Calculated properties

La3RuSi3 (No. 12)
functional: r²SCAN
remark: the crystal is unstable
reaction energy for releasing solid La: -0.14 eV per La atom